Calculated properties

Compound  Space group  System  Method  Remark  Surface energy [J/m²]
Zr4ON3  Pm-3m  (110) surface plane  DFT (PBEsol)  -  2.16
Sn7Ga16GeO40  Pmm2  (021) surface plane  r2SCAN meta-GGA  -  1.03
GaZnLiAs2  P-4m2  (113) surface plane  r2SCAN+rVV10  -  0.78
Pd3Se4  Fd-3m  (210) surface plane  r2SCAN meta-GGA  -  0.62
BeMg15O16  P4_2/nmc  (101) surface plane  r2SCAN meta-GGA  perhaps lowered by a distortion  0.59
TeClF5  P1  (111) surface plane  r2SCAN+rVV10  -  0.11
AlGa4BeIr6  P2_1  (001) surface plane  r2SCAN meta-GGA  -  1.95
ZnPt2  Pmma  (101) surface plane  DFT (PBEsol)  -  1.73
LiSn2O3(OH)3  Cm  (001) surface  r2SCAN+rVV10  -  0.76
SnAlNaP2  P3m1  (01-12) surface plane  r2SCAN+rVV10  may be polar  0.67
TiTe2  P-3c1  (0001) surface plane  r2SCAN+rVV10  -  0.14
AlOs3Si2  P-3m1  (10-12) surface plane  r2SCAN meta-GGA  -  2.19
Ga2ZnZr  P4_2/mmc  (113) surface plane  r2SCAN meta-GGA  -  1.42
L21 AlNbFe2  -  (331) surface plane, no spin  r2SCAN meta-GGA  -  3.34
ZrAs2  Pnma  (101) surface plane  r2SCAN meta-GGA  -  1.09
GaAgBa2O4  P4/mmm  (112) surface plane  r2SCAN meta-GGA  -  0.80